Simulation summary

At the r2SCAN level, polar orthorhombic (Pca21) Hf0.5Zr0.5O2 with Pr on 6.25% of the cation sites and compensating vacancies on 1.56% of the O sites (all stresses relaxed to zero, one SQS model Hf15Zr15Pr2O63, homogeneous (not domain-wall) switching with polar and spacer layers swapped) (remark: not checked against measurements) shows an energy of the reversed state relative to the start, with the dopants left in place of 23.4 meV per formula unit and a spontaneous polarization (half the charge switched along c) of 44.9 μC/cm².
At the PBEsol level, polar orthorhombic (Pca21) HfO2 with Er on 6.25% of the cation sites and compensating vacancies on 1.56% of the O sites (+2% biaxially strained (111) film, disorder represented by a single Hf30Er2O63 SQS, concerted polarization flip, polar and spacer layers exchanging roles) (remark: not checked against measurements) shows an energy of the reversed state relative to the start, with the dopants left in place of 8.4 meV per formula unit and a spontaneous polarization (half the charge switched along c) of 43.4 μC/cm².
At the LDA level, o-ZrO2 (Pca2₁, polar) with 3.12% of O sites vacant and uncompensated ((001) film, +2% biaxial strain, Zr32O62 supercell, uniform switching with polar and spacer layers exchanging roles) (remark: not checked against measurements; an electronic state is unsure) shows an energy of the reversed state relative to the start, with the dopants left in place of 16.3 meV per formula unit and a spontaneous polarization (half the charge switched along c) of 52.7 μC/cm².
According to r2SCAN+rVV10, polar orthorhombic (Pca21) HfO2 with Nd on 6.25% of the cation sites and compensating vacancies on 1.56% of the O sites ((111) film at +2% biaxial strain, one quasi-random Hf30Nd2O63 cell, uniform polarization reversal with the polar and spacer layers swapping roles) (remark: not checked against measurements) has an energy of the reversed state relative to the start, with the dopants left in place of 15.2 meV per formula unit, a spontaneous polarization (half the charge switched along c) of 40.6 μC/cm² and a spontaneous polarization (normal to the film) of 23.1 μC/cm².
According to PBEsol, Pca2₁ ZrO2 with Y on 6.25% and V on 6.25% of the cation sites (no applied stress, one quasirandom Zr28Y2V2O64 supercell, single-domain homogeneous reversal by way of the T phase (P4_2/nmc)) (remark: not checked against measurements) has an energy of the reversed state relative to the start, with the dopants left in place of -3.6 meV per formula unit and a spontaneous polarization (half the charge switched along c) of 43.9 μC/cm².
At the r2SCAN level, polar orthorhombic (Pca21) HfO2 with La on 6.25% of the cation sites and compensating vacancies on 1.56% of the O sites, with the dopants filling adjacent cation planes in turn, normal to the polar phase's b axis (uniform switching with interconversion of polar and spacer layers, Hf30La2O63 supercell, no external stress) (remark: not checked against measurements) shows an energy of the reversed state relative to the start, with the dopants left in place of 15.5 meV per formula unit and a spontaneous polarization (half the charge switched along c) of 46.3 μC/cm².
According to r2SCAN+rVV10, Sc,H-codoped polar orthorhombic Hf0.5Zr0.5O2 (Pca2₁) with Sc on 3.12% of cation sites and H on 1.56% of anion sites (all stresses relaxed to zero, one SQS model Zr16Hf15ScO63H, homogeneous (not domain-wall) switching with polar and spacer layers swapped) (remark: not checked against measurements) has an energy of the reversed state relative to the start, with the dopants left in place of 9.4 meV per formula unit and a spontaneous polarization (half the charge switched along c) of 52.9 μC/cm².
At the r2SCAN level, polar orthorhombic (Pca21) HfO2 with Sc on 6.25% of the cation sites and compensating vacancies on 1.56% of the O sites ((001) film, +2% biaxial strain, Hf30Sc2O63 SQS cell, homogeneous polarization switching via the tetragonal phase) (remark: not checked against measurements; the tetragonal structure is no minimum here, so the path may pass by others) shows an energy of the reversed state relative to the start, with the dopants left in place of 6.4 meV per formula unit and a spontaneous polarization (half the charge switched along c) of 41.1 μC/cm².
At the LDA level, polar orthorhombic (Pca21) Hf0.5Zr0.5O2 with Zn on 3.12% of the cation sites and compensating vacancies on 1.56% of the O sites ((001) film at -2% biaxial strain, one quasi-random Zr16Hf15ZnO63 cell, uniform polarization reversal with oxygen crossing the cation planes, through Pbcm) (remark: not checked against measurements) shows an energy of the reversed state relative to the start, with the dopants left in place of 0.7 meV per formula unit and a spontaneous polarization (half the charge switched along c) of 65.7 μC/cm².
According to LDA, polar orthorhombic (Pca21) HfO2 with Be on 3.12% of the cation sites and compensating vacancies on 1.56% of the O sites ((001) film at +2% biaxial strain, one quasi-random Hf31BeO63 cell, uniform polarization reversal through the tetragonal structure) (remark: not checked against measurements; the tetragonal structure is no minimum here, so the path may pass by others) has an energy of the reversed state relative to the start, with the dopants left in place of 2.6 meV per formula unit and a spontaneous polarization (half the charge switched along c) of 46.9 μC/cm².
At the LDA level, polar orthorhombic (Pca21) Hf0.5Zr0.5O2 with La on 6.25% of the cation sites, compensating vacancies on 1.56% of the O sites and uncompensated vacancies on 1.56% of the O sites (stress-free, one quasi-random Hf15Zr15La2O62 cell, uniform polarization reversal with oxygen crossing the cation planes, through Pbcm) (remark: not checked against measurements; an electronic state is unsure) shows an energy of the reversed state relative to the start, with the dopants left in place of 3.1 meV per formula unit.